Formula	Symmetry	Case	Theory	Longest P–X distance (X = first-shell neighbor) [angstrom]	out-of-plane strain normal to (001) [%]
ordered Ga0.5Al0.5P0.5As0.5	Pmm2, no. 25	-0.5% (001) biaxial strain	DFT-PBEsol	2.376	0.481
CuGaPCl	I212121	-0.5% biaxial strain in the (001) plane	DFT-PBE	2.302	0.258